First-principles data

Crystal	Symmetry	System	Functional	Remark	Migration energy Em [eV]
W	Im-3m	jump of one solute Mg atom into a neighboring W vacancy, 2.74 Å jump with fractional vector 0.5, 0.5, 0.5	RPBE	not checked against measurements	0.59